First-principles data

Crystal; Case; Method; Remark; Height of the +2/0 charge-state transition level above the valence band maximum of monoclinic HfO2 [eV]
interfacial O-vacancy–NH complex at the monoclinic HfO2(001)/amorphous SiO2 interface; distance to interface 1 = 0.2 Å, in m-HfO2; HISS; "one site in one model; involves a charge at which the stack's own anions bond to each other; the same calculation in HSE06 missed its lab check"; 1.55